Computed values

formula & system & functional & remark & (+2/+1) charge transition level above the VBM of 4H-SiC [eV] & +2/+1 defect level measured down from the conduction-band bottom of 4H-SiC [eV] & +2/+1 trap level above the valence band edge of amorphous SiO₂ [eV] & energy from the +2/+1 transition level up to the amorphous SiO₂ CBM [eV] & (+1/0) charge transition level above the VBM of 4H-SiC [eV] & +1/0 defect level measured down from the conduction-band bottom of 4H-SiC [eV] \\
\hline
O_i near the SiO₂/4H-SiC(112̄0) interface & 1.0 Å inside a-SiO₂ from interface 2, Si coordination number 2 (q = +2) and 2 (q = -2) & HSE06 & one site in one model; includes a wider rearrangement of the stack; the defect moves or rebonds away from this site; its depth differs with its charge; this method missed its lab check & 1.94 & 1.20 & 4.07 & 3.40 & 2.10 & 1.04 \\